DFT results

formula	symmetry	functional	remark	formation enthalpy [eV/atom]
InGa2Al3P6	P3m1, #156	r2SCAN+D3(BJ)-ATM	doubtful: it includes the strain energy of another functional's geometry	-0.6